When Ga₂IrEu (No. 63) is calculated with DFT (r2SCAN), the principal component of the electric field gradient at the iridium site is 14.8 ×10²¹ V/m² and the Ir-site field-gradient asymmetry parameter is 0.14. When Zn₄Au₂Pd (No. 65) is calculated with DFT (r2SCAN), the principal component of the electric field gradient at the gold site is 11.1 ×10²¹ V/m² and the Au-site field-gradient asymmetry parameter is 0.19.